Formula & Symmetry & Case & Method & Result & expt. \\
\hline
trigonal Mo7N13 & P-3m1 & - & r²SCAN+rVV10 & D_calc 7.49 g/cm^3; energy above the lowest-energy combination of other phases 39 meV atom⁻¹; E_coh per atom 5.70 eV atom⁻¹; DOS at E_F 0.07 per eV per atom & - \\
monoclinic Pd3GeSi2 & P2_1/c & - & r²SCAN & D_calc 8.14 g/cm^3; energy above the lowest-energy combination of other phases 30 meV atom⁻¹; E_coh per atom 4.73 eV atom⁻¹; DOS at E_F 0.25 per eV per atom & - \\
monoclinic Sc2Rh3Ga9 & C2/c & - & r²SCAN & D_calc 7.74 g/cm^3; energy above the lowest-energy combination of other phases -37 meV atom⁻¹; E_coh per atom 4.27 eV atom⁻¹; DOS at E_F 0.31 per eV per atom & - \\
monoclinic Zr6N5 & C2/m & - & r²SCAN & D_calc 7.06 g/cm^3; energy above the lowest-energy combination of other phases 0 meV atom⁻¹; E_coh per atom 7.07 eV atom⁻¹; DOS at E_F 0.38 per eV per atom & - \\
triclinic AgSc15O15(SeO3)7(SeO4) & P1 & - & r²SCAN & D_calc 3.87 g/cm^3; energy above the lowest-energy combination of other phases 43 meV atom⁻¹; E_coh per atom 5.65 eV atom⁻¹ & - \\
orthorhombic ZrTaS4 & Pmc2_1 & - & rev-vdW-DF2 & D_calc 5.28 g/cm^3; energy above the lowest-energy combination of other phases 41 meV atom⁻¹; DOS at E_F 0.35 per eV per atom & - \\
BaMgTe2 & I-42d & - & r²SCAN+rVV10 & D_calc 4.73 g/cm^3; energy above the lowest-energy combination of other phases 114 meV atom⁻¹; E_coh per atom 3.72 eV atom⁻¹ & - \\
trigonal KMo4C14S8 & P3 & - & r²SCAN & D_calc 3.21 g/cm^3; energy above the lowest-energy combination of other phases 22 meV atom⁻¹; E_coh per atom 6.16 eV atom⁻¹; DOS at E_F 0.12 per eV per atom & - \\
monoclinic Cs4KTiWO3F9 & Pm & - & r²SCAN & D_calc 4.48 g/cm^3; energy above the lowest-energy combination of other phases 69 meV atom⁻¹; E_coh per atom 4.80 eV atom⁻¹ & - \\
monoclinic Ba12Lu23AuO48 & Pm & spin-paired calculation & r²SCAN & D_calc 8.74 g/cm^3; E_coh per atom 6.56 eV atom⁻¹ & - \\
tetragonal TaIr7 & P4/mmm & - & r²SCAN & D_calc 21.79 g/cm^3; energy above the lowest-energy combination of other phases 61 meV atom⁻¹; E_coh per atom 7.54 eV atom⁻¹; DOS at E_F 0.80 per eV per atom & - \\
monoclinic Yb4ZrN4 & C2/m & - & r²SCAN & D_calc 10.13 g/cm^3; energy above the lowest-energy combination of other phases 38 meV atom⁻¹; E_coh per atom 5.23 eV atom⁻¹; DOS at E_F 1.67 per eV per atom & - \\
rhombohedral TiMnCoNiSb2 & R3m & - & r²SCAN & D_calc 7.56 g/cm^3; energy above the lowest-energy combination of other phases 46 meV atom⁻¹; E_coh per atom 4.20 eV atom⁻¹; DOS at E_F 0.31 per eV per atom & - \\
Au8Ge7P9 & Pc & - & r²SCAN & D_calc 8.21 g/cm^3; E_coh per atom 3.68 eV atom⁻¹; DOS at E_F 0.123 per eV per atom & - \\
orthorhombic Na2ZnH2Te & Pmmn & - & r²SCAN+rVV10 & D_calc 3.46 g/cm^3; energy above the lowest-energy combination of other phases 22 meV atom⁻¹; E_coh per atom 2.39 eV atom⁻¹ & - \\
SmOBr & P4/nmm & - & r²SCAN & D_calc 6.26 g/cm^3; energy above the lowest-energy combination of other phases -128 meV atom⁻¹ & density 6.616 g/cm³ \\